Simulation summary

| Compound | Space group | Theory | Result | measured |
|---|---|---|---|---|
| BeB5Se | C2/m | r2SCAN+rVV10 | density ρ 3.47 g/cm^3; energy relative to competing phases 259 meV atom⁻¹; E_coh 5.45 eV per atom; electronic DOS g(E_F) 0.04 per eV per atom | - |
| Rb3BP2 | #15 | r2SCAN+rVV10 | density ρ 2.87 g/cm^3; energy relative to competing phases -120 meV atom⁻¹; E_coh 3.19 eV per atom | - |
| Ca3Zn5Ge | #44 | DFT-PBEsol | PBEsol temperature derivative of pressure at constant volume and 300 K 3.24 MPa/K | - |
| CaCu2As2 | I4/mmm | r2SCAN+rVV10 | density ρ 5.99 g/cm^3; E_coh 3.88 eV per atom; electronic DOS g(E_F) 0.34 per eV per atom | - |
| LuSiNS2 | P21 | DFT-HSE06 | formation enthalpy -1.55 eV per atom | - |
| stannite Cu2HgSnTe4 | - | r2SCAN+rVV10 | density ρ 6.68 g/cm^3; energy relative to competing phases 2 meV atom⁻¹; E_coh 2.98 eV per atom | density 6.76 g/cm³ (stannite, 300 K, X-ray) |
| SnBiAsTe | #166 | r2SCAN+rVV10 | density ρ 7.64 g/cm^3; energy relative to competing phases 24 meV atom⁻¹; E_coh 3.03 eV per atom; electronic DOS g(E_F) 0.03 per eV per atom | - |
| MnPSe3 | R-3 | PBEsol+DMFT at 600 K, paramagnetic | largest unscreened (instantaneous) local moment along one axis within DMFT 4.80 Bohr magnetons; largest long-lived local moment along one axis in paramagnetic DMFT 4.8 Bohr magnetons; paramagnetic DFT+DMFT gap 2.1 eV | optical gap 2.5 eV |
| Ti8Mo3Rh5 | #221 | DFT-r2SCAN | formation enthalpy -0.67 eV per atom | - |
| Ba3Co3O8 | #164 | r2SCAN+U | magnetization 0.39 T; energy advantage of parallel spin alignment over the best alternative arrangement -182 meV per magnetic atom | - |
| Li2Au2Si | #12 | DFT-r2SCAN | net magnetization 0.00 μB/atom | - |
| Sc2Pb | #139 | DFT-r2SCAN | formation enthalpy -0.51 eV per atom | - |